DFT results

Calculations on NbWS4 (P-6m2) (+1.5% biaxial strain in the (0001) plane, other dimensions held) with PBE+D3(BJ) yield a density of states N(E) averaged over approximately E_F ± 0.2 eV of 0.441 states/eV per atom, an energy relative to the unstrained structure of 6.295 meV per atom and an average in-plane stress (tensile positive) of 3.908 GPa. Calculations on BaSr₂Zn₃O₆ (C2) with LDA yield a computed lowest direct band-gap energy E_dir of 2.332 eV. With r²SCAN, we obtain for Lu2TaNbO8 (Immm) an E_form of -3.39 eV atom⁻¹. With GGA-PBE, we obtain for ScCu₂GaO₄ (P3̄m1) ((0001) in-plane biaxial strain of -3%) a cell length a of 3.040 Å, a cell length c of 11.66 Å, a density ρ of 5.440 g/cm³, an avg. NN distance r_NN of 1.903 Å, a shortest Ga–neighbor distance in the first coordination shell of 2.025 Å and a maximum distance from Ga to its first-shell neighbors of 2.025 Å.